Simulation summary

DFT-HSE06 predicts that RbCrF₆ (R3̄, #148) ((0001) plane strained biaxially by -1.2%) has a magnetic moment of 0.12 μB/atom. OFR2 gives In₂MnZnF₆ (Fm3̄m, #225) ((110) plane strained biaxially by +1%) a magnetic moment of 0.50 μB/atom. HISS gives Eu4PtPd (C2/m) a magnetic moment of 4.73 μB/atom. PBEsol+SOC gives CsVS2 (C2/c) a magnetic moment of 0.12 μB/atom. DFT-PBEsol predicts that VTa₅Pt₂ (P4̄m2, #115) has a magnetic moment of 0.06 μB/atom. PBEsol+SOC gives C15 TaCo₂ (Fd3̄m, #227) a magnetic moment of 0.22 μB/atom. DFT-r2SCAN predicts that Sr₂CuRuFe₂Si₄ (C222, #21) has a magnetic moment of 0.47 μB/atom. WC gives PtNi₂ (Cmcm, #63) a magnetic moment of 0.58 μB/atom. DFT-HSE06 gives Ti₃CuZn₂ (P4/mmm, #123) (remark: doubtful) a magnetic moment of 0.45 μB/atom. DFT-HSE06 gives cobalt monogermanide (Pnma, #62) (in the CoSi lattice) a magnetic moment of 0.28 μB/atom. DFT-r2SCAN gives copper metavanadate (P1̄, #2) (-1% uniaxial strain parallel to [001]) a magnetic moment of 0.11 μB/atom. DFT-HSE06 predicts that LaMnSbO₆ (P312, #149) ((101̄0) biaxial strain, ε∥ = -3%, ε⊥ = 0) has a magnetic moment of 0.33 μB/atom.